First-principles data

## ordered In0.2Al0.8N (R3m)
LAK results
mean electron mass: 0.36 electron masses